diamond cubic silicon, sodium in an interstitial position (Na_{i}), in the q = +1 charge state
functional: HSE06 hybrid DFT
remark: its small supercell probably lowers the symmetry
shortest Na–Si distance around Na (×4): 2.49 Å
longitudinal force constant Φ_L(Na–Si) for the 4 Si atoms nearest to Na: 4.7 eV/Å²
Na–Si distance (5th to 10th nearest Si atoms): 2.77 Å
k_stretch(Na–Si) for the 5th–10th nearest Si: 2.2 eV/Å²